DFT results

crystal; system; theory; remark; equivalent sphere diameter above which it is more stable than the rutile (P42/mnm) phase (at that phase's density) [nm]
Wulff-shaped particle of α-PbO2-type (Pbcn) TiO2; with water at a chemical potential of -1.5 eV from a free molecule's energy at 0 K, from bulk and surface energies alone; LDA on r2SCAN+rVV10 geometries; "the same calculation in r2SCAN+rVV10 missed its lab check; probably wrong, as the bulk phases come out in the wrong order"; 8.9